Relaxed structures from a DFT study of Ru(dmbd)(CO)3 adsorbed on Ru(10-15) precovered with 5.9 NH per nm²

They can include metastable forms and reference structures, such as a clean host or a free molecule. Learned potentials proposed many of the starting structures, and made any amorphous part.

A slab (C9H20N10O3Ru101), relaxed in rev-vdW-DF2 with the first 50 atoms held:
143
Lattice="14.2115 0 0 -6.4626 11.9131 0 0 0 30" pbc="T T F"
Ru 7.378 0.919 6
Ru 6.086 3.301 6
Ru 4.793 5.684 6
Ru 3.501 8.067 6
Ru 2.208 10.449 6
Ru 0.273 0.148 6.134
Ru -1.02 2.53 6.134
Ru -2.312 4.913 6.134
Ru -3.605 7.296 6.134
Ru -4.897 9.678 6.134
Ru 4.793 1.058 6.803
Ru 3.501 3.441 6.803
Ru 2.208 5.824 6.803
Ru 0.916 8.206 6.803
Ru -0.377 10.589 6.803
Ru 11.899 0.287 6.937
Ru 10.607 2.67 6.937
Ru 9.314 5.053 6.937
Ru 8.022 7.435 6.937
Ru 6.729 9.818 6.937
Ru 2.208 1.198 7.607
Ru 0.916 3.581 7.607
Ru -0.377 5.963 7.607
Ru -1.669 8.346 7.607
Ru -2.962 10.729 7.607
Ru 9.314 0.427 7.741
Ru 8.022 2.81 7.741
Ru 6.729 5.192 7.741
Ru 5.437 7.575 7.741
Ru 4.144 9.957 7.741
Ru -0.377 1.338 8.411
Ru -1.669 3.72 8.411
Ru -2.962 6.103 8.411
Ru -4.254 8.485 8.411
Ru -5.547 10.868 8.411
Ru 6.729 0.567 8.544
Ru 5.437 2.949 8.544
Ru 4.144 5.332 8.544
Ru 2.852 7.714 8.544
Ru 1.559 10.097 8.544
Ru 11.25 1.477 9.214
Ru 9.957 3.86 9.214
Ru 8.665 6.242 9.214
Ru 7.372 8.625 9.214
Ru 6.08 11.008 9.214
Ru 4.144 0.706 9.348
Ru 2.852 3.089 9.348
Ru 1.559 5.471 9.348
Ru 0.267 7.854 9.348
Ru -1.026 10.237 9.348
Ru 8.678 1.602 9.998
Ru 7.391 4.009 10.023
Ru 6.092 6.376 10.025
Ru 4.785 8.789 10.022
Ru 3.502 11.151 9.992
Ru 1.561 0.836 10.121
Ru 0.271 3.234 10.108
Ru -1.037 5.62 10.108
Ru -2.329 7.993 10.11
Ru -3.609 10.361 10.118
Ru 6.067 1.751 10.777
Ru 4.769 4.133 10.815
Ru 3.479 6.51 10.814
Ru 2.208 8.91 10.805
Ru 0.924 11.291 10.792
Ru 13.189 1.002 10.928
Ru 11.893 3.354 10.9
Ru 7.994 10.505 10.936
Ru 10.591 5.753 10.981
Ru 9.284 8.12 10.961
Ru 3.435 1.891 11.575
Ru 2.174 4.271 11.585
Ru 0.869 6.618 11.586
Ru -0.427 9.021 11.612
Ru -1.725 11.407 11.62
Ru 6.674 8.289 11.707
Ru 9.316 3.474 11.764
Ru 8.004 5.862 11.825
Ru 5.467 10.638 11.781
Ru 10.627 1.151 11.887
Ru 0.972 2.085 12.344
Ru -0.348 4.487 12.337
Ru -1.673 6.846 12.305
Ru -2.972 9.128 12.332
Ru -4.173 11.585 12.365
Ru 7.876 1.264 12.523
Ru 6.684 3.613 12.493
Ru 5.37 6.024 12.507
Ru 4.139 8.341 12.472
Ru 2.78 10.715 12.635
Ru 11.303 4.624 13.217
Ru 10.03 7.012 13.221
Ru 8.64 9.404 13.185
N 4.458 11.561 13.232
Ru 7.474 11.798 13.204
Ru 5.454 1.382 13.312
Ru 12.595 2.304 13.27
N 10.437 2.638 13.348
Ru 1.564 8.585 13.327
Ru 4.126 3.765 13.367
Ru 2.853 6.17 13.369
Ru 0.352 10.984 13.351
C 7.537 5.262 13.824
N 0.057 1.636 14.079
N -1.18 4.109 14.095
Ru 7.299 7.208 14.125
N -5.047 11.115 14.075
H 9.972 2.396 14.235
H 4.752 11.697 14.208
N 7.048 0.807 14.349
N 1.882 10.223 14.396
O 7.535 4.196 14.454
N 4.646 2.427 14.692
N 3.392 4.914 14.704
N 2.083 7.359 14.702
C 7.263 9.198 14.691
H 0.464 1.878 14.99
H -0.832 4.285 15.048
H -4.75 11.345 15.031
H -1.145 6.367 15.104
C 10.709 5.055 15.245
H 7.352 0.982 15.314
C 5.829 7.049 15.292
H -1.713 8.015 15.335
H 9.683 4.699 15.383
C -3.31 6.507 15.355
H 2.19 10.395 15.361
H -3.295 9.314 15.543
O 6.781 9.918 15.512
H 5.051 2.634 15.615
C -1.893 6.976 15.631
H 2.508 7.572 15.615
H 3.362 4.91 15.729
C 9.834 7.399 15.656
H 11.405 4.478 15.876
C 8.477 6.948 15.978
H 8.387 5.889 16.241
O 5.051 7.029 16.156
C -4.027 8.784 16.165
H -4.925 9.405 16.255
H -1.69 6.899 16.717
H 8.008 7.577 16.744
H -3.597 8.68 17.179

A slab (H10N10Ru100), relaxed in rev-vdW-DF2 with the first 50 atoms held:
120
Lattice="14.2115 0 0 -6.4626 11.9131 0 0 0 30" pbc="T T F"
Ru 7.378 0.919 6
Ru 6.086 3.301 6
Ru 4.793 5.684 6
Ru 3.501 8.067 6
Ru 2.208 10.449 6
Ru 0.273 0.148 6.134
Ru -1.02 2.53 6.134
Ru -2.312 4.913 6.134
Ru -3.605 7.296 6.134
Ru -4.897 9.678 6.134
Ru 4.793 1.058 6.803
Ru 3.501 3.441 6.803
Ru 2.208 5.824 6.803
Ru 0.916 8.206 6.803
Ru -0.377 10.589 6.803
Ru 11.899 0.287 6.937
Ru 10.607 2.67 6.937
Ru 9.314 5.053 6.937
Ru 8.022 7.435 6.937
Ru 6.729 9.818 6.937
Ru 2.208 1.198 7.607
Ru 0.916 3.581 7.607
Ru -0.377 5.963 7.607
Ru -1.669 8.346 7.607
Ru -2.962 10.729 7.607
Ru 9.314 0.427 7.741
Ru 8.022 2.81 7.741
Ru 6.729 5.192 7.741
Ru 5.437 7.575 7.741
Ru 4.144 9.957 7.741
Ru -0.377 1.338 8.411
Ru -1.669 3.72 8.411
Ru -2.962 6.103 8.411
Ru -4.254 8.485 8.411
Ru -5.547 10.868 8.411
Ru 6.729 0.567 8.544
Ru 5.437 2.949 8.544
Ru 4.144 5.332 8.544
Ru 2.852 7.714 8.544
Ru 1.559 10.097 8.544
Ru 11.25 1.477 9.214
Ru 9.957 3.86 9.214
Ru 8.665 6.242 9.214
Ru 7.372 8.625 9.214
Ru 6.08 11.008 9.214
Ru 4.144 0.706 9.348
Ru 2.852 3.089 9.348
Ru 1.559 5.471 9.348
Ru 0.267 7.854 9.348
Ru -1.026 10.237 9.348
Ru 8.681 1.604 10.013
Ru 7.387 4.007 10.012
Ru 6.088 6.383 10.005
Ru 4.798 8.784 10.014
Ru 3.493 11.152 9.988
Ru 1.551 0.835 10.123
Ru 0.273 3.234 10.125
Ru -1.033 5.615 10.106
Ru -2.32 7.993 10.104
Ru -3.609 10.371 10.111
Ru 6.057 1.762 10.786
Ru 4.782 4.139 10.79
Ru 3.488 6.517 10.791
Ru 2.2 8.902 10.8
Ru 0.918 11.293 10.795
Ru 13.193 0.997 10.93
Ru 11.9 3.353 10.9
Ru 10.575 5.745 10.934
Ru 9.295 8.125 10.915
Ru 7.98 10.492 10.944
Ru 3.415 1.863 11.578
Ru 2.183 4.271 11.631
Ru 0.847 6.614 11.582
Ru -0.42 9.014 11.61
Ru -1.728 11.414 11.623
Ru 7.987 5.869 11.737
Ru 6.693 8.243 11.746
Ru 9.269 3.477 11.808
Ru 5.472 10.627 11.795
Ru 10.624 1.144 11.885
Ru -1.724 6.835 12.31
Ru -2.974 9.127 12.312
Ru 0.973 2.068 12.363
Ru 6.738 3.667 12.444
Ru -0.369 4.495 12.367
Ru 4.173 8.378 12.449
Ru -4.211 11.545 12.374
Ru 7.854 1.301 12.548
Ru 5.358 5.997 12.56
Ru 2.771 10.699 12.637
Ru 11.278 4.584 13.101
Ru 9.977 6.988 13.073
Ru 8.705 9.273 13.129
N 4.443 11.56 13.228
Ru 7.458 11.753 13.206
Ru 5.446 1.398 13.314
Ru 12.592 2.306 13.283
Ru 4.178 3.852 13.329
Ru 2.925 6.171 13.329
Ru 1.549 8.572 13.314
N 10.435 2.62 13.355
Ru 0.342 10.992 13.35
N 0.046 1.597 14.089
N -1.265 4.146 14.14
N -5.111 10.962 14.086
H 4.733 11.715 14.201
H 9.995 2.37 14.25
N 7.032 0.805 14.364
N 4.527 5.537 14.372
N 1.866 10.209 14.394
N 4.688 2.552 14.669
N 2.14 7.318 14.672
H 0.459 1.85 14.995
H -4.706 11.154 15.01
H -0.899 4.397 15.065
H 7.341 0.954 15.331
H 4.84 5.707 15.334
H 2.173 10.389 15.358
H 5.176 2.785 15.545
H 2.614 7.597 15.543
